Calculated properties

According to r2SCAN+rVV10, polar orthorhombic (Pca21) HfO₂ with Sr on 6.25% of the cation sites and compensating vacancies on 3.12% of the O sites (biaxially strained (-2%) (111) film, one Hf₃₀Sr₂O₆₂ special quasi-random supercell, monodomain state, direction 1 the long axis and direction 3 the polar axis, with P measured from fluorite) has a clamped-ion piezoelectric stress constant e33 of 0.53 C/m², an ionic contribution to the piezoelectric coefficient e33 of -2.36 C/m² and a clamped-ion elastic constant C33 of 454 GPa.